DFT results

Compound & Case & Theory & Remark & ¹⁷O C_Q [MHz] & Asymmetry parameter η of the electric field gradient tensor \\
\hline
a-InGaZnO4 at a low density of 5.53 g/cm³ & O atom (bonded to 3 In and 1 Ga at 1.95 to 2.19 Å), defect-free, melt-quenched sample 3 & r2SCAN meta-GGA & such values missed their lab check; a learned potential made the glass & -2.41 & 0.34 \\